DFT results

crystal, symmetry, case, functional, E_form [eV atom⁻¹]
Mn4FeC2, "P1, triclinic", -, DFT-PBE, -0.03
MgCdSn2Sb4, I-4, -, PET-OMat-S+D3(BJ) (machine-learned potential), 0.00
Zn3HgTe4, "Amm2, orthorhombic", ordered Ima2 structure, DFT-PBEsol, -0.32
Ba2SnTiO6, "Fm-3m, cubic", -, AM05, -2.76